First-principles data

[rev-vdW-DF2] TiPtSSe3 (space group P3m1), neutral Se vacancy (site 3 of 3), 24-atom cell, from the pure elements (remark: doubtful: it includes the strain energy of another functional's geometry): formation energy = 1.66 eV
[AM05] ε-lutetium(III) sulfide (remark: doubtful: it includes the strain energy of another functional's geometry): formation energy per atom = -2.01 eV per atom
[DFT-LDA] ordered Hf0.5Zr0.5O2(001) slab (space group P2_1/c), 10.7 Å film: calculated energy gap = 3.51 eV
[revPBE] alpha-Zr (space group P63/mmc), (0001) surface, 15.5 Å film: DOS near EF (about ±0.2 eV) = 1.348 states/eV per atom
[MACE-MPA-0 (machine-learned potential)] HfSn3Ge2Si2O16 (space group P1): Hill-averaged shear modulus GH = 15.38 GPa, Hill-averaged Young's modulus = 34.05 GPa, highest zone-center phonon frequency of the computed cell = 961.3 cm-1
[SevenNet-0+D3(BJ) (machine-learned potential)] Ba2ZnGe2O7 (space group P-421m), neutral Ge interstitial, 24-atom cell, from the pure elements: formation energy = 2.89 eV
[DFT (PBE)] In3Sb3SeTe5S3 (space group Cm) (remark: doubtful: it includes the strain energy of another functional's geometry): E_mix (ref. In3Sb3SeTe8 and In3Sb3SeS8, both Cm) = 23.59 meV/atom
[DFT (PBE)] ordered Na0.5Li0.5NbO3 (space group R3), neutral lithium-on-sodium antisite, 40-atom cell, from the pure elements (remark: doubtful: it includes the strain energy of another functional's geometry): formation energy = -0.43 eV